First-principles data

We ran harmonic transition-state theory on optB88-vdW//rev-vdW-DF2 on the reaction Al(EtCp)Cl* → AlCl* + (EtCp)* on Al-terminated NiAl(100) (remark: the same calculation in rev-vdW-DF2 missed its lab check on barriers; an adsorbate's ring lies on the surface, and has nearly left its metal; the barrier may be far too high, as the path may not begin at the reactant's lowest pose; no saddle, as the path falls straight to the products) and found that its log10 of the forward rate constant in s⁻¹ (200 °C) is 8.0, its log10 of the forward rate constant in s⁻¹ (300 °C) is 9.3 and its log10 of the forward rate constant in s⁻¹ (400 °C) is 10.1.
When the reaction SiH3N(CH3)2* → SiH2N(CH3)2* + H* on Si-terminated PtSi(011) (axes b < a < c) precovered with 6.3 Cl per nm² (1.58 nm² cell) is calculated with harmonic transition-state theory on rev-vdW-DF2 (remark: this method missed its lab check on clean surfaces' barriers; may be too fast, as any rise to the separated fragments isn't counted), the log10 of the forward rate constant in s⁻¹ (200 °C) is 1.2, the log10 of the forward rate constant in s⁻¹ (300 °C) is 2.8, the log10 of the forward rate constant in s⁻¹ (400 °C) is 3.9 and the log10 of the reaction probability per collision from the gas (300 °C, if the layer doesn't block it) is -11.0.
We ran harmonic transition-state theory on rev-vdW-DF2 on the reaction cyclo[CCCH2CCHCHCHCH]* → CH2CCHCHCHCHCC* on Al/Cu-terminated θ-CuAl2(101) (remark: this method missed its lab check on barriers) and found that its log10 of the forward rate constant in s⁻¹ (200 °C) is 2.5, its log10 of the forward rate constant in s⁻¹ (300 °C) is 4.6, its log10 of the forward rate constant in s⁻¹ (400 °C) is 6.1 and its log10 of the backward rate constant in s⁻¹ (300 °C) is 4.3.
When the reaction SiH3CH3* → SiH2CH3* + H* on Co/Si-terminated CoSi(100) precovered with 3.4 CH2CHCH2 per nm² (1.17 nm² cell) is calculated with harmonic transition-state theory on RPBE//rev-vdW-DF2 (remark: the layer rearranges into a higher form than its reference, and a lower one may exist; the barrier may be too high, as the path starts above the reactants' lowest state; the reactant is unbound in this method, so this means little), the log10 of the forward rate constant in s⁻¹ (200 °C) is 10.9, the log10 of the forward rate constant in s⁻¹ (300 °C) is 11.3 and the log10 of the forward rate constant in s⁻¹ (400 °C) is 11.5.
We ran harmonic transition-state theory on r2SCAN+rVV10//rev-vdW-DF2 on the reaction Hf(NH2)Br3* → Hf(NH2)Br2* + Br* on Hf/N-terminated HfN(100) (remark: the same calculation in rev-vdW-DF2 missed its lab check on barriers) and found that its log10 of the forward rate constant in s⁻¹ (200 °C) is 3.7, its log10 of the forward rate constant in s⁻¹ (300 °C) is 5.4, its log10 of the forward rate constant in s⁻¹ (400 °C) is 6.5 and its log10 of the backward rate constant in s⁻¹ (300 °C, per site at unit coverages) is 9.6.
When the reaction Ta(CH3)3Cl2* → Ta(CH2)(CH3)2Cl2* + H* on Al-terminated Al3Ta(110) precovered with 17.2 Al per nm² (1.4 nm² cell) is calculated with harmonic transition-state theory on RPBE//rev-vdW-DF2 (remark: the barrier may be too high, as the path starts above the reactants' lowest state; a lower path, on which other bonds change too, may exist; may be too fast, as any rise to the separated fragments isn't counted; the reactant is unbound in this method, so this means little), the log10 of the forward rate constant in s⁻¹ (200 °C) is -7.6, the log10 of the forward rate constant in s⁻¹ (300 °C) is -4.2 and the log10 of the forward rate constant in s⁻¹ (400 °C) is -1.8.
We ran harmonic transition-state theory on r2SCAN+rVV10//rev-vdW-DF2 on the reaction Ta(CH3OH)(CH3O)(NH2)* → Ta(CH3O)(NH2)* + CH3OH* on N-terminated ε-TaN(10-11) (remark: the same calculation in rev-vdW-DF2 missed its lab check on barriers) and found that its log10 of the forward rate constant in s⁻¹ (200 °C) is 6.4, its log10 of the forward rate constant in s⁻¹ (300 °C) is 7.8, its log10 of the forward rate constant in s⁻¹ (400 °C) is 8.8 and its log10 of the backward rate constant in s⁻¹ (300 °C, per site at unit coverages) is 3.8.
We ran harmonic transition-state theory on rev-vdW-DF2 on *NH3 → *NH2 + *H on Rh(111) predosed with fluorine to 11.9 atoms nm⁻² (surface cell area 1.01 nm²) (remark: this method missed its lab check on clean surfaces' barriers) and found that its log10 of the forward rate constant in s⁻¹ (200 °C) is -13.4, its log10 of the forward rate constant in s⁻¹ (300 °C) is -8.8 and its log10 of the forward rate constant in s⁻¹ (400 °C) is -5.6.